Simulation summary

[RPBE at r²SCAN's lattice] Si, B–O complex (B_Si–O_i), charge -1, C1 but nearly Cs symmetry, local vibrational mode: the 2nd highest of 5: harmonic frequency calculated in the 64-atom host supercell with one k-point = 671 cm^-1
[r²SCAN+rVV10] amorphous SiO2 with a surface OH density of 4.1 nm⁻², band of the skeletal bend at Si bonded to C and three O (the lower in wavenumber of 2 such; 2 modes per cell) at the reacting site after the step O-H* + SiPh(OMe)3 → O-SiPh(OMe)2* + MeOH, computational cell 1.5 nm² in area (remark: such values missed their lab check in r2SCAN+rVV10; one small patch, and a learned potential made the glass; the product may have lower forms; less sure, as it couples to atoms that were held): intensity-weighted harmonic frequency ΣI_iω_i/ΣI_i = 493 cm^-1, harmonic frequency ω of the deuterated analog (D for H) = 469 cm^-1